DFT (r2SCAN) run on Si [Fd-3m, No. 227], Rh substituting for Si at an undissociated 60° dislocation, Burgers vector 1/2⟨110⟩, line along ⟨110⟩, glide plane (111), core structure: glide set, with a 5/7 ring and its core atoms paired along the line, one defect per 15.4 Å of line finished: nearest-neighbour distance of Rh in the bulk, charge state +1 = 2.33 Å, Lowdin charge of Rh, bulk defect in charge state +1 = 0.17 e